Simulation summary

We ran HSE06 hybrid DFT on TlInAl2Po4 in I422 and found that its E_f is -0.4 eV per atom. We ran HSE06 hybrid DFT on Au6InSb in P-6m2 and found that its E_f is 0.0 eV per atom. We ran DFT (PBEsol) on Mg4PdBi in C2/c, #15 and found that its E_f is -0.3 eV per atom. We ran DFT (PBEsol) on CaCuAs in I41md, #109 and found that its E_f is -0.8 eV per atom. We ran r2SCAN+D3(BJ) on a sheet of ZrGeSeTe3 in Cmc21 (1 layer) and found that its E_f is -0.6 eV per atom. When PbZn3SSe3 in Pmm2, #25 is calculated with PET-OMAD-S (machine-learned potential), the E_f is -0.5 eV per atom. We ran DFT-LDA on Ca2MoO5 in C2, #5 (remark: doubtful: it includes the strain energy of another functional's geometry) and found that its E_f is -3.0 eV per atom. We ran r2SCAN meta-GGA on K4PdAs2 in R-3m, #166 and found that its E_f is -0.4 eV per atom.